Simulation summary

Within HISS, a regular Si atom (as a self-trapping site) near the interface of La-doped HfO2/SiO2 on Si(001) (1.6 Å into the amorphous SiO2 from interface 2, the first interface of SiO2 with HfO2, at a site bonded to 4 O) (remark: one site in one model; shallow levels aren't counted) is found to have a stable charge state throughout the Si band gap of 0.00 e.
Within TASK, P on Si's site near the interface of SiO2 on Si(001) (model 3) (7.7 Å into the Si from interface 1) (remark: one site in one model; shallow levels aren't counted) is found to have a stable charge state throughout the Si band gap of 1 e.